Task: estimate the PET-OMat-S+D3(BJ) (machine-learned potential) result for In2Ga2SSe3 (P3m1) (biaxial ε∥ = -1%, (0001) plane).
Answer: energy relative to the unstrained cell 1.591 meV/atom and mean in-plane stress, positive in tension -1.015 GPa